DFT results

single absorbed water molecule (intact H₂O or 2 OH) in bulk amorphous In-Ga oxide, In:Ga = 1:5, at a site beside a void where it rests at charge 0 as two hydroxyls, with O bonded to Ga at 1.92 Å, In at 2.15 Å, and O bonded to Ga at 1.95 Å, In at 2.18 Å by HSE06 (remark: a learned potential made the glass; not checked against measurements, and a related check on crystals missed; one site in one model; includes a lasting rearrangement of the glass) => energy of two hydroxyls relative to the intact molecule -0.23 eV